Computed values

Crystal & System & Functional & Remark & ¹⁷O quadrupolar coupling constant C_Q [MHz] \\
\hline
amorphous InGaZnO4 of low density (5.24 g/cm³) & O atom (bonded to 2 In, 1 Ga and 1 Zn; 3.88 Å from the defect) at interstitial H (charge -1; as H on metal; nearest metals Zn at 1.6 Å, Zn at 1.7 Å, Ga at 2.7 Å, Zn at 3.1 Å and In at 3.1 Å) & HSE06 on r2SCAN geometries & such values missed their lab check; a learned potential made the glass; usually not the lowest form at this charge; the sign means little, as η is near 1 & -2.90 \\